A V_{Au}^0 center in AuCuO [Cmme, no. 67] (24-atom cell, from the pure elements) was studied in DFT (PBEsol) (remark: doubtful), where its defect formation energy equals -0.25 eV.